Simulation summary

We ran DFT (PBEsol) on CdInGaSe4 in I-4 (-4.5% biaxial strain in the (110) plane) and found that its mean electron effective mass is 0.09 m_e.
When HfSiC2 in R3m is calculated with DFT (PBE) (remark: doubtful), the mean electron effective mass is 0.63 m_e.
When Ga4AlP2As3 in R3m is calculated with DFT-LDA, the mean electron effective mass is 0.08 m_e.
We ran DFT-LDA on GaAl5PAs5 in Cm (remark: doubtful) and found that its mean electron effective mass is 0.32 m_e.
When Ba2SrHf3O9 in Amm2 (in the unit cell of Ba2SrTi3O9) is calculated with DFT (PBE), the mean electron effective mass is 0.43 m_e.
We ran DFT-LDA on GeSi3O8 in P2/m (+1% biaxial strain in the (001) plane) and found that its mean electron effective mass is 0.43 m_e.
When Ga2Al3As5 in R3m is calculated with r2SCAN+D3(BJ), the mean electron effective mass is 0.11 m_e.
When rutile GeO2 in P42/mnm (+2% biaxial strain in the (100) plane) is calculated with DFT (r2SCAN), the mean electron effective mass is 0.24 m_e.
When GaAlP2 in R3m is calculated with PBE+D3(BJ), the mean electron effective mass is 0.32 m_e.
We ran PBE+D3(BJ) on TiCl4 in P2/c (remark: doubtful) and found that its mean electron effective mass is 3.77 m_e.
When Mg3ZnGe2Si2N8 in P1 is calculated with DFT (r2SCAN), the mean electron effective mass is 0.30 m_e.
We ran DFT (r2SCAN) on a sheet of Sb2AsPSe8 and found that its mean electron effective mass is 0.22 m_e.
We ran RPBE+D3 on Cd5S3Se2 in Cm and found that its mean electron effective mass is 0.11 m_e.
When Cs2AgGaCl6 in P-3m1 is calculated with PW91, the mean electron effective mass is 0.76 m_e.
We ran DFT (PBEsol) on cubic CsPbBr3 in Pm-3m (sheared by +1.5% between the [110] and [001] axes) and found that its mean electron effective mass is 0.19 m_e.
Experimentally, unstrained AlAs (F-43m) has an electron mass of 0.71 m_e (low temperature). We ran SCAN on B3 AlAs (-2.4% uniaxial strain parallel to [001]) and found that its mean electron effective mass is 0.33 m_e.
When Hf3TiO8 in I-42m is calculated with DFT (PBEsol), the mean electron effective mass is 2.86 m_e.
When cubic HfO2 is calculated with PW91, the mean electron effective mass is 0.86 m_e.
We ran mBJ on PbTiO2Te in P4mm and found that its mean electron effective mass is 0.70 m_e.
When MgGe2ZnO4 in P3m1 (in the unit cell of MgCd2ZnO4) is calculated with DFT (PBEsol), the mean electron effective mass is 0.61 m_e.
We ran TPSS on ScTlS2 in P63/mmc (+1.2% biaxial strain in the (10-10) plane) (remark: doubtful) and found that its mean electron effective mass is 1.67 m_e.
When ZnAl2O4 spinel in Fd-3m (-1.2% (001) biaxial strain) is calculated with rSCAN, the mean electron effective mass is 0.37 m_e.
We ran DFT (r2SCAN) on SnSi4Ge5 in Imm2 (remark: doubtful) and found that its mean electron effective mass is 0.26 m_e.
We ran DFT (PBEsol) on MgCdSn2P4 in I-4 (+3% (001) biaxial strain) and found that its mean electron effective mass is 0.08 m_e.